When the (Cu_{i} + Al_{Hf}) complex in m-hafnium dioxide (charge +1, spin 1/2, about C1 symmetry, nucleus: O with 1 Al at 1.92 Å, 1 Cu at 1.95 Å and 2 Hf at 2.17 to 2.22 Å, 1.95 Å from the atom with the most spin) is calculated with HSE, the p contribution to the site's PAW-sphere spin magnetisation is 0.070 electrons.

We ran GGA-PBEsol on the band of the bend of GeH bonded to B, Ge and two Si (mixed with the Ge-B stretch of BH2 bonded to two Ge; 2 modes per cell) at the reacting site after the step BH3(g) + H* → BH2* + H2(g) (at a surface Ge atom next to Ge) on H-terminated Si(001)-(2×1) (2.4 nm² cell) (remark: the product may have lower forms) and found that its harmonic vibrational frequency (intensity-weighted average) is 521 cm⁻¹.

When an ordered monolayer of the amine C6H7N (R-NH2 → RNH2*, R = phenyl) on bare tetragonal W2N(001), of the β-Mo2N type (3.64 molecules per nm², 2 per cell) is calculated with rev-vdW-DF2 (remark: not checked against measurements; the uncoated surface has a lower, rebuilt form; a ring has leant over, and binds through its carbons), the reaction energy per molecule relative to the uncoated surface and gas-phase molecules (negative = favorable) is -2.03 eV and the monolayer formation energy per unit area from the uncoated surface and the gas (negative if favourable) is -7.4 eV/nm².

We ran r²SCAN on a Ga atom (bonded to 4 O; 2.62 Å from the defect) at interstitial H (charge +1; as a hydroxyl; nearest metals Ga at 2.5 Å, Ga at 2.6 Å, In at 2.7 Å, Ga at 3.2 Å and Ga at 3.4 Å) in amorphous indium gallium oxide with an atomic In:Ga ratio of 1:5 (remark: not checked against measurements; a learned potential made the glass; includes a lasting rearrangement of the glass; without the cell's charged background, about 0.2 eV higher per unit of positive charge; with the core hole its sign may differ) and found that its initial-state Ga 1s binding energy relative to the average for gallium in the defect-free film is -0.12 eV and its defect-induced initial-state shift in the Ga 1s binding energy of the same atom is 0.09 eV.

When the band of the Al-N stretch of NH2 bonded to Al (4 modes per cell) at the reacting site after the step N-H* + N-Hf(NH2)3* → (N)2Hf(NH2)2* + NH3 (earlier: HfCl4 binds at N-H and loses Cl as HCl, then NH3 replaces the grafted group's Cl with NH2, releasing HCl (three times)) on AlN(10-10) slab with a single H adsorbed on every top-layer N and a single NH2 on every top-layer Al (0.9 nm² cell) is calculated with GGA-PBEsol (remark: the product may have lower forms), the harmonic vibrational frequency (intensity-weighted average) is 727 cm⁻¹.

We ran HSE on interstitial H near the HfO2/Ga-terminated GaAs(001) interface (0.7 Å into the amorphous HfO2 from interface 2, the lower cation-terminated (001) face of GaAs against HfO2, bonded to 1 O at charge +1, bonded to 1 O at charge -1) (remark: one site in one model; a metastable level; the H stays a proton, with its electrons on the stack's own atoms; this method missed its lab check; includes rebonding) and found that its ΔQ (0/-1) is 17.6 amu^½ Å.

We ran r²SCAN+rVV10 on the fluorinated rutile GeO2(110) surface (5.6 terminal and 5.6 bridging F per nm²) after adsorption of 0.9 HF per nm² (1.07 nm² cell) (remark: from a provisional projection; sensitive to the slab's thickness) and found that its average H–F ICOHP of added H bonded to 1 F is -9.38 eV and its mean hydrogen–fluorine bond order (ICOBI) for added hydrogen bound to 1 F is 0.69.

We ran DFT-LDA on tetragonal (P42/nmc) Hf0.5Zr0.5O2 with Ba on 3.12% of the cation sites and compensating vacancies on 1.56% of the O sites (clamped to the polar phase's (001) plane at -2% biaxial strain, in its own lowest orientation, one quasi-random Zr16Hf15BaO63 cell) (remark: the same calculation in r2SCAN+rVV10 missed its lab check; the tetragonal cell is distorted, and is tetragonal only on average) and found that its energy relative to the polar orthorhombic Pca2_1 film is 25.0 meV per formula unit.

We ran r²SCAN+rVV10 on Mo(C6H6)2 on bare θ-phase TaN(0001) terminating in Ta (coverage 1.12 per nm², intact) (remark: partly dissociated, with a bond stretched by over 18%; the surface is metastable, as it has a lower form) and found that its adsorbate net charge from Bader analysis is -2.98 e and its work function shift upon adsorption is -1.81 eV.

We ran r²SCAN on HSE06 geometries on the (C_{O} + C_{Al}) complex in corundum (aluminium oxide) (charge 0, spin 1/2, about C1 symmetry, nucleus: O with 4 Al at 1.83 to 2.00 Å, 2.6 Å from the atom with the most spin) and found that its ¹⁷O quadrupolar coupling constant CQ is 2.24 MHz and its spin-up minus spin-down electron count in the atom's Voronoi cell is 0.057 electrons.

We ran GGA-PBEsol on the band of the antisymmetric C-H stretch of CH3 bonded to N (the lower in wavenumber of 2 such; 4 modes per cell) at the reacting site after the step O-SiMe3* + SiH(NMe2)3 → O-SiH(NMe2)2* + SiMe3(NMe2) (earlier: SiMe3(NMe2) binds at O-H and loses NMe2 as HNMe2) on alpha-cristobalite SiO2 (101) surface carrying 4.9 × 10¹⁴ single silanols/cm² (1.6 nm² cell) (remark: not checked against measurements; the product may have lower forms; rough, from few k-points) and found that its in-plane IR intensity per cell (x + y) is 81 km/mol.

We ran r²SCAN+rVV10 with HSE06 band edges on the Ru_{Sb} defect in monoclinic BiSbTe3 [No. 10] (an ordered alloy) (remark: an unsure finite-size correction; such peaks were too low in GaN; this method missed its lab check on levels) and found that its emission maximum assuming radiative electron capture by a center of charge 0 is 0.38 eV.

When adsorbed atomic C on the (111) surface of Co [Fm-3m] (unreconstructed, with the B step (close-packed, with a triangular microfacet), on the vicinal (332) surface with terraces 11.3 Å wide, one C per 7.3 Å of step, with C in the terrace's middle, in an hcp hollow, bonded to 3 Co of the terrace) is calculated with GGA-PBEsol (remark: converged only to about 0.04 eV), the work function minus that of the bare surface is 0.09 eV.

When a Ga atom (neighbours O at 1.83, 1.83, 1.90 and 1.92 Å; nearest metal In at 3.22 Å; 2.23 Å from the defect) at interstitial H (charge +1; as a hydroxyl; nearest metals Ga at 2.2 Å, Ga at 2.5 Å, In at 2.7 Å, In at 2.8 Å and Ga at 2.8 Å) in amorphous indium gallium oxide with an atomic In:Ga ratio of 2:1 is calculated with HSE06 on r²SCAN geometries (remark: such values missed their lab check; a learned potential made the glass), the ⁷¹Ga QCC (C_Q) is -17.0 MHz and the electric field gradient asymmetry parameter is 0.75.

We ran BEEF-vdW on rescaled rev-vdW-DF2 geometries on migration of the N atom deeper into Mo at its (111) surface (the most weakly bound atom of an adsorbed layer of 9.7 N atoms/nm² (5 per cell), with the others left on the surface, from its most stable site up to 2.15 Å deep to that 2.15 to 4.3 Å deep) (remark: not checked against measurements; the layer reconstructs the surface, and other reconstructions may be lower; metastable, as a structure with one of the layer's atoms under the surface lies lower; a whole plane shifted sideways, so it may depend on the slab's size; a lower minimum on the outer side makes the barrier from there higher; the saddle leads to a state with another adatom moved) and found that its effective barrier for the overall process, ZPE not included is 1.11 eV.

We ran r²SCAN on S on C's site next to interstitial H in 4H-SiC [P63mc] (4H polytype, charge +1, on the C site with 4 Si at 1.89 Å, atom: S with 4 Si at 2.17 to 2.34 Å, part of the defect) and found that its net Bader charge on S in the ground state is -1.57 e.

When breakdown of RhCl(CO)2* into RhCl(CO)* and CO* on an Rh(211) surface carrying a preadsorbed Si layer of 3.7 atoms per nm² (1.07 nm² cell) is calculated with harmonic transition-state theory on RPBE//rev-vdW-DF2 (remark: a bond is so stretched that an adsorbate may be little more than its pieces; a ligand is bound by another atom than usual; an adsorbed state may be short-lived; it may split as it lands; may be too fast, as any rise to the separated fragments isn't counted), the log10(kf/s⁻¹) at 200 °C is 12.7, the log10(kf/s⁻¹) at 300 °C is 12.7 and the log10(kf/s⁻¹) at 400 °C is 12.6.

When gaseous CrO2(NMe2)2 (name: bis(dimethylamido)dioxochromium) is calculated with PBE0-D3(BJ)//ωB97X-D3(BJ) (remark: not checked against measurements; the double hybrid and the other functionals disagree), the vertical IE is 7.74 eV, the adiabatic ionization energy (AIE) is 7.41 eV, the EA (vertical) is 1.08 eV, the adiabatic EA is 1.99 eV and the anion vertical detachment energy is 2.61 eV.

When the reaction C2H5* + H* → C2H6(g) (recombinative desorption) at two bonded surface atoms (In-C2H5 and Sb-H) on otherwise clean InSb(110) (1.80 nm² cell) is calculated with RPBE//r²SCAN+rVV10 (remark: r2SCAN+rVV10 missed its lab check on barriers), the activation barrier is 1.23 eV and the backward barrier from the adsorbed products is 2.25 eV.

We ran DD-PBE0 on HSE06 geometries on the (Be_{B} + Al_{B}) complex in h-boron nitride (at the measured lattice, charge +1, spin 1, about C1 symmetry, nucleus: Be with 3 N at 1.55 to 1.58 Å, part of the defect, 1.58 Å from the atom with the most spin) and found that its ⁹Be Fermi contact parameter is 4.60 MHz, its dipolar hyperfine coupling constant T of ⁹Be (A∥ = a_iso + 2T) is -0.78 MHz, its quadrupole interaction constant eQV_zz/h for ⁹Be is 2.20 MHz and its spin-up minus spin-down electron count in the atom's Voronoi cell is 0.001 electrons.

We ran HSE on interstitial H near the interface of SiO2 on Si(001) (model 2) (1.4 Å into the Si from interface 1, bonded to 2 Si at charge +1, bonded to 1 Si at charge -1, Fermi level at the VBM of Si, against H2 molecules) (remark: one site in one model; not checked against measurements) and found that its E_form(q = +1) is 0.14 eV.

We ran HSE06 on r²SCAN geometries on an O atom (bonded to 1 In and 2 Ga; 2.77 Å from the defect) at an O vacancy (charge 0; the missing O was bonded to 3 In and 1 Ga; nearest metals Ga at 1.6 Å, In at 2.0 Å, In at 2.6 Å, In at 2.6 Å and In at 3.6 Å) in non-crystalline In–Ga–Zn oxide with [In]:[Ga]:[Zn] = 3:2:1 (remark: such values missed their lab check; a learned potential made the glass) and found that its oxygen-17 quadrupolar coupling C_Q is 5.72 MHz.

We ran HSE on F on O's site next to Ti on Zr's site in monoclinic ZrO2 [P21/c] (charge -1, spin 1, on the O site with 3 Zr at a mean 2.09 Å, about C1 symmetry, nucleus: O with 3 Zr at 2.12 to 2.20 Å and 1 Ti at 2.29 Å, 2.29 Å from the atom with the most spin) (remark: the sign means little, as η is near 1) and found that its ¹⁷O quadrupolar coupling constant CQ is -0.67 MHz and its asymmetry parameter η is 0.93.

We ran rev-vdW-DF2 on Ti(N(CH3)2)3Cp adsorbed on Si-terminated C54-TiSi2(111) precovered with 17.6 Ti per nm² (1.82 nm² cell) (remark: this method missed its lab check on clean surfaces; it binds differently on the clean surface) and found that its coverage-induced change in adsorption energy from the clean surface (positive if weaker) is -2.38 eV.